DFT results

Q: What does r²SCAN give for La5Ge5Si2 (#12)?
A: The computed band gap is 0.00 eV.